- ZnLa2BaTe5 (space group I4/mcm): r2SCAN meta-GGA calculated density 6.14 g/cc, formation energy with respect to competing phases 45 meV atom⁻¹, E_coh 4.12 eV/atom
- Sn2Se3 (space group Pnma): r2SCAN+rVV10 calculated density 5.84 g/cc, formation energy with respect to competing phases 6 meV atom⁻¹, E_coh 3.46 eV/atom
- Fe17Tb2C (space group C2/m): r2SCAN meta-GGA calculated density 8.00 g/cc, formation energy with respect to competing phases 41 meV atom⁻¹, DOS(EF) 0.42 per eV per atom
- ZnSi3P2 (space group I-4m2): r2SCAN meta-GGA calculated density 3.02 g/cc, formation energy with respect to competing phases 57 meV atom⁻¹, E_coh 3.92 eV/atom